Simulation summary

crystal & system & method & remark & result \\
\hline
bilayer of GaSe-type Ga2SeTe (Se-Ga-Ga-Te from the bottom) in AbbA CaaC stacking & sites lettered from the bottom, anions in capitals & optB86b-vdW & not checked against measurements; sensitive to the choice of valence shells & ΔE vs. AbbA BccB stacking 7.07 meV per unit cell; distance from the top atomic plane of the lower layer to the bottom atomic plane of the upper layer 3.328 Å \\
a bilayer of GaSe-type GaInS2 (S-Ga-In-S from the bottom) on GaSe-type GaInS2 (S-In-Ga-S from the bottom) in AbbA AbbA stacking & sites lettered from the bottom, anions in capitals & HSE06-D3(BJ) on r2SCAN+rVV10 geometries & not checked against measurements; sensitive to the layer spacing, which this method didn't relax & ΔE vs. AbbA BccB stacking 105.66 meV per unit cell \\